Simulation summary

Bi2CoLa5 in Pbam, No. 55 / r2SCAN+rVV10 / bulk resistivity times mean free path along the axis where the product is largest: 79.4 ×10⁻¹⁶ Ω m²